Task: estimate the RPBE//rev-vdW-DF2 result for the reaction cyclo[CCHCHCHCH]* + O* → cyclo[CCCHCHCH]* + OH* on Mo(110).
Answer: activation barrier with respect to the separately adsorbed reactants 1.22 eV

Task: estimate the r²SCAN+rVV10//rev-vdW-DF2 result for conversion of the ring substituent C(C)(CH) to C(C)2 in adsorbed cyclo[C(C(C)(CH))CCC(CH3)(O)CHCH] by O*, with formation of OH*, on Ru(10-11) (remark: the same calculation in rev-vdW-DF2 missed its lab check).
Answer: activation barrier with respect to the separately adsorbed reactants 1.98 eV